Simulation summary

r²SCAN on r²SCAN+rVV10 geometries predicts that a surface Mo atom (bonded to 10 Mo, and to Sn of the adsorbate; level with the adsorbate-free surface's top heavy atom) beside reacted SnCl4 (split into Sn (on Mo) and 4 × Cl (on Mo)) on bare Mo(110) (coverage 0.89 per nm²) (remark: other products may be lower) has an atoms-in-molecules (AIM) charge on Mo in the ground state of -0.05 e and a final-state Bader charge of Mo, including the core-hole charge of -0.51 e.